{"compound": "amorphous InGaZnO4 of low density (5.53 g/cm³)", "system": "random atom, defect-free", "method": "LAK ΔSCF on r²SCAN geometries", "remark": "not checked against measurements; a learned potential made the glass", "mean In 3d core-level binding-energy shift over 16 sites (relative to the In mean in the defect-free film) [eV]": 0.01, "shift in In 3d core-electron binding energy (ΔCEBE) from the In average of the film without defects, minimum of 16 sites [eV]": -0.42, "In 3d core-level binding energy shift relative to the In average in the defect-free film (maximum over 16 sites) [eV]": 0.31, "In 3d XPS BE shift variability between sites (1 SD, n = 16) [eV]": 0.18, "site-averaged In 3d CLS in 5-fold oxygen coordination (6 sites, site BE minus mean In BE in the defect-free film) [eV]": 0.05, "site-averaged In 3d CLS in 6-fold oxygen coordination (10 sites, site BE minus mean In BE in the defect-free film) [eV]": -0.01}